DFT results

InVO2 (#12) by r2SCAN+U => relative change in magnetic moment per unit volumetric strain, (dM/M)/(dV/V) 0.27, K 135 GPa
ZrFeCo4 (#216) by r²SCAN => relative change in magnetic moment per unit volumetric strain, (dM/M)/(dV/V) 0.74, K 183 GPa